Calculations on adsorbed AlH₂(acac) on the molybdenum (110) surface (acac: acetylacetonate) with optB88-vdW//rev-vdW-DF2 (remark: the same calculation in rev-vdW-DF2 missed its lab check on binding energies; some starts fell apart, so it may be short-lived) yield a harmonic free energy of adsorption at 10 Pa (200 °C) of -1.93 eV, a harmonic free energy of adsorption at 10 Pa (300 °C) of -1.61 eV and a harmonic free energy of adsorption at 10 Pa (400 °C) of -1.30 eV.